DFT (LDA) run on In₂La₄O (space group I4/mmm) finished: mean density of states in a window of roughly ±0.2 eV centred on E_F = 0.805 states/eV per atom
DFT-PBEsol run on Ti3Fe2Ga (space group P4/mmm) finished: lowest q = 0 optical phonon frequency ν_opt (minus sign if imaginary) = 96.00 cm^-1
DFT-r2SCAN run on Cu2HgZrSe2Te2 (space group Fmm2), +1% biaxial strain in the (100) plane finished: theoretical lowest direct band-gap energy E_dir = 0.516 eV
DFT-r2SCAN run on Nb₃Ta₄ (space group P6/mmm), (0001) plane strained biaxially by -2.4% finished: mean density of states in a window of roughly ±0.2 eV centred on E_F = 0.777 states/eV per atom, elastic strain energy = 21.94 meV/atom, mean in-plane stress σ_∥ (positive = tensile) = -8.960 GPa